Computed values

- Cd4Po2SSe [I-4]: PBEsol isotropic aggregate V_S 1.421 km/s, Debye characteristic temperature from elastic data 151.2 K
- AlN3Sc2 [Pmmn]: PBEsol isotropic aggregate V_S 6.112 km/s, Debye characteristic temperature from elastic data 925.2 K
- Sr2AgZn [Amm2]: HSE06 isotropic aggregate V_S 1.475 km/s, Debye characteristic temperature from elastic data 153.7 K
- ScAgSnS3 [Cmc21]: PBEsol isotropic aggregate V_S 2.150 km/s, Debye characteristic temperature from elastic data 256.6 K
- La6Sc2SO [Fm-3m]: LDA isotropic aggregate V_S 2.237 km/s, Debye characteristic temperature from elastic data 242.3 K
- Rh6Cu3SnSi2 [Immm]: PET-OMat-S (machine-learned potential) isotropic aggregate V_S 2.697 km/s, Debye characteristic temperature from elastic data 378.5 K
- Cd2HgTe4Zn [Pm]: Stillinger-Weber (force field) isotropic aggregate V_S 1.709 km/s, Debye characteristic temperature from elastic data 178.6 K
- CdMg2Se2Te4Zn3 [C2]: PET-OMat-S (machine-learned potential) isotropic aggregate V_S 1.942 km/s, Debye characteristic temperature from elastic data 208.4 K
- AlInGaBSb4 [Pm]: PET-MAD-S 1.6 (machine-learned potential) isotropic aggregate V_S 2.447 km/s, Debye characteristic temperature from elastic data 268.7 K
- V2Pd5Rh [I4/mmm]: PBEsol isotropic aggregate V_S 3.073 km/s, Debye characteristic temperature from elastic data 424.5 K
- Sr2CoIrIn4 [Amm2]: PET-OMat-S (machine-learned potential) isotropic aggregate V_S 1.741 km/s, Debye characteristic temperature from elastic data 199.2 K
- CoIr5 [P4/mmm]: PBEsol isotropic aggregate V_S 3.287 km/s, Debye characteristic temperature from elastic data 456.1 K
- LaMn2P4Ru2Y [C222]: MACE-MPA-0 (machine-learned potential) isotropic aggregate V_S 2.924 km/s, Debye characteristic temperature from elastic data 387.1 K
- BeMg2S4Zn [P-42m]: PBEsol isotropic aggregate V_S 3.197 km/s, Debye characteristic temperature from elastic data 397.3 K
- BiInSe3 [P21/m]: PBEsol isotropic aggregate V_S 1.463 km/s, Debye characteristic temperature from elastic data 160.9 K
- BaNa2S2Se2Sn [C2]: r²SCAN isotropic aggregate V_S 1.669 km/s, Debye characteristic temperature from elastic data 182.9 K